Calculated properties

## rhombohedral Li3Ni2Si2 (R-3m, #166)
DFT-r2SCAN results
net spin moment: 0.0 μ_B/atom